Si, S<sub>Si</sub> defect, neutral
functional: HSE06
remark: rough, as its electronic state depends on the k-points; the force constants are rough
stretching force constant between S and Si (the 4 nearest Si): 0.8 eV/Å²